Computed values

Calculations on Fe on Al's site in wurtzite AlN [P63mc] (charge +1, spin 2, about C3v symmetry, nucleus: Al with 4 N at 1.89 Å, 5.01 Å from the atom with the most spin) with HSE06 (remark: the isotropic part lacks core polarization) yield an a_iso(²⁷Al) of -0.87 MHz and a ²⁷Al dipolar hyperfine coupling b (A∥ = a_iso + 2b) of 0.11 MHz.

With DD-PBE0 on HSE06 geometries, we obtain for Ca on Al's site next to F on O's site in alpha-Al2O3 [R-3c] (charge +1, spin 1/2, about C1 symmetry, nucleus: Al with 6 O at 1.80 to 2.17 Å, 2.17 Å from the atom with the most spin) (remark: the isotropic part lacks core polarization) an a_iso(²⁷Al) of -26.1 MHz and a ²⁷Al dipolar hyperfine coupling b (A∥ = a_iso + 2b) of 0.56 MHz.